amorphous SiO2 with 4.1 OH per nm², RuO4 adsorbed on a full inhibitor layer of butyl(dimethylamino)dimethylsilane (bound by SiMe2(nBu)(NMe2) + H* → SiC6H15* + C2H7N; 2.1 per nm²), 1.45 nm² cell by transition-state theory on r²SCAN+rVV10 (remark: not checked against measurements; one patch of a glass that a learned potential made; the slab has a lower form; with estimated vibrations) → molecular desorption activation energy from the local Arrhenius slope at 250 °C 0.49 eV, log10 of the desorption prefactor of the molecularly adsorbed species in s⁻¹ at 250 °C 15.4, log10(k_des/s⁻¹) for molecular desorption at 150 °C 9.5, log10(k_des/s⁻¹) for molecular desorption at 250 °C 10.7, log10(k_des/s⁻¹) for molecular desorption at 350 °C 11.4